{"compound": "monoclinic Mn3Fe2Pt3Ni4", "space_group": "Pm", "method": "r²SCAN", "remark": "not the ground state; doubtful: it includes the strain energy of another functional's geometry", "energy relative to the composition-weighted average of Fe5Pt3Ni4 and Mn5Pt3Ni4 in their Pm forms [meV/atom]": 39.15}